Computed values

| Formula | Symmetry | System | Method | Result |
|---|---|---|---|---|
| WMo2 | P-1 | +1.5% biaxial strain in the (010) plane | PET-MAD-S 1.6 (machine-learned potential) | E(ε) − E(0) 7.882 meV/atom; mean in-plane stress (negative in compression) 5.271 GPa |
| La2Br4ICl | Amm2, orthorhombic | - | DD-RSH-CAM+SOC | computed electronic band gap 4.18 eV |
| Al4PN3 | Pm-3m | - | HISS | harmonic mean of the directional hole effective masses 0.428 m_0; polycrystalline shear modulus in the Voigt-Reuss-Hill approximation 176.6 GPa; Hill-averaged Young's modulus 416.4 GPa; maximum zone-centre phonon frequency ω_max of the modelled cell 734.1 cm^-1; ν_H 0.179; v_L (polycrystal) 11.05 km s⁻¹ |
| Cu2SbTe | P-6m2, hexagonal | - | r2SCAN+SOC | V/N 20.0 Å3/atom |